FeZn3O4 (Amm2), spins 120° spiral by PBEsol → density of states within about 0.4 eV of the Fermi level 0.387 states/eV per atom, largest spin moment on one atom 3.482 μB, energy relative to the parallel start 24.28 meV per Fe atom